Task: estimate the r²SCAN+rVV10 result for orthorhombic LuYAt6 (Amm2) (remark: doubtful: it includes the strain energy of another functional's geometry).
Answer: mixing energy relative to LuAt3 and YAt3 in the Cmcm structure 2.738 meV/atom